- cubic metallic rhodium (Rh) (space group Fm3̄m, No. 225), under (111)[11̄0] shear, all other stress components relaxed: PBEsol true shear stress at a shear strain of 1.4% 2.14 GPa, true shear stress at a shear strain of 3.5% 5.26 GPa, true shear stress at a shear strain of 7% 10.0 GPa, true shear stress at a shear strain of 10.5% 13.7 GPa, true shear stress at a shear strain of 12.2% 14.9 GPa, true shear stress at a shear strain of 14% 15.5 GPa
- Si (space group Fd-3m), in shear on (001) along [100], other stresses relaxed: PBEsol (remark: past the first instability in r2SCAN) true shear stress at a shear strain of 24.5% 10.9 GPa, true shear stress at a shear strain of 28% 9.57 GPa
- Ru (space group P63/mmc), in shear on (0001) along [1-100], other stresses relaxed: RPBE true shear stress at a shear strain of 1.4% 2.50 GPa, true shear stress at a shear strain of 3.5% 6.15 GPa, true shear stress at a shear strain of 7% 11.6 GPa, true shear stress at a shear strain of 10.5% 15.0 GPa, true shear stress at a shear strain of 12.2% 15.8 GPa, true shear stress at a shear strain of 14% 15.4 GPa
- cubic strontium titanium oxide (SrTiO₃) (space group Pm3̄m, No. 221), Pm-3m perovskite, shear plane (110), shear direction [001], all other stresses zero: PBEsol (remark: in r2SCAN the structure is unstable, or nearly so, even before it's strained) true shear stress at a shear strain of 42% 38.3 GPa, true shear stress at a shear strain of 45.5% 38.5 GPa, true shear stress at a shear strain of 49% 37.8 GPa, true shear stress at a shear strain of 52.5% 36.6 GPa
- hexagonal zinc(II) oxide (ZnO) (space group P6₃mc, No. 186), B4 structure, fully relaxed (pure) shear in the (0001)[21̄1̄0] system: PBEsol true shear stress at a shear strain of 21% 6.30 GPa, true shear stress at a shear strain of 24.5% 6.75 GPa, true shear stress at a shear strain of 26.7% 6.82 GPa, true shear stress at a shear strain of 28% 6.81 GPa, true shear stress at a shear strain of 29.8% 6.66 GPa, true shear stress at a shear strain of 31.5% 6.33 GPa
- hexagonal carborundum (SiC) (space group P6₃mc, No. 186), 4H, (112̄2)[1̄1̄23] shear, all other stress components relaxed: RPBE true shear stress at a shear strain of 1.4% 2.37 GPa, true shear stress at a shear strain of 3.5% 5.81 GPa, true shear stress at a shear strain of 7% 11.2 GPa, true shear stress at a shear strain of 10.5% 16.0 GPa, true shear stress at a shear strain of 14% 20.3 GPa, true shear stress at a shear strain of 17.5% 23.9 GPa
- Pt (space group Fm-3m), in shear on (001) along [100], other stresses relaxed: RPBE (remark: sensitive to the electronic smearing) true shear stress at a shear strain of 1.4% 0.71 GPa, true shear stress at a shear strain of 3.5% 1.48 GPa, true shear stress at a shear strain of 4.4% 1.63 GPa, true shear stress at a shear strain of 5.2% 1.68 GPa, true shear stress at a shear strain of 6.1% 1.64 GPa, true shear stress at a shear strain of 7% 1.56 GPa
- Ta (space group Im-3m), in shear on (123) along [11-1], other stresses relaxed: RPBE (remark: the structure may change to another form before the highest stress) true shear stress at a shear strain of 24.5% 8.95 GPa, true shear stress at a shear strain of 25.4% 8.71 GPa, true shear stress at a shear strain of 26.2% 8.18 GPa
- Ge (space group Fd-3m), under a constant hydrostatic pressure of 4 GPa, in shear on (111) along [11-2], other stresses relaxed, stress and strain counted from the hydrostatic state: RPBE true shear stress at a shear strain of 21% 4.68 GPa, true shear stress at a shear strain of 24.5% 4.71 GPa, true shear stress at a shear strain of 28% 4.57 GPa
- La2O3 (space group P-3m1), A-type structure, in shear on (11-20) along [0001], other stresses relaxed: RPBE (remark: the indices depend on the axes' setting, which may be turned 180° about c from the usual one) true shear stress at a shear strain of 21% 3.63 GPa, true shear stress at a shear strain of 24.5% 4.02 GPa, true shear stress at a shear strain of 28% 4.40 GPa, true shear stress at a shear strain of 31.5% 4.80 GPa, true shear stress at a shear strain of 35% 5.18 GPa, true shear stress at a shear strain of 38.5% 5.54 GPa
- AlN (space group P63mc), ordered alloy with Si on 1 of 8 Al sites, wurtzite structure, neutral Al7SiN8 cell of symmetry P3m1, in shear on (10-10) along [-12-10], other stresses relaxed: PBEsol true shear stress at a shear strain of 21% 15.2 GPa, true shear stress at a shear strain of 24.5% 15.5 GPa, true shear stress at a shear strain of 26.2% 15.2 GPa, true shear stress at a shear strain of 28% 14.5 GPa
- cubic molybdenum (Mo) (space group Im3̄m, No. 229), under (110)[001] shear, all other stress components relaxed: RPBE true shear stress at a shear strain of 21% 17.1 GPa, true shear stress at a shear strain of 24.5% 18.8 GPa, true shear stress at a shear strain of 28% 20.1 GPa, true shear stress at a shear strain of 31.5% 20.6 GPa, true shear stress at a shear strain of 35% 19.8 GPa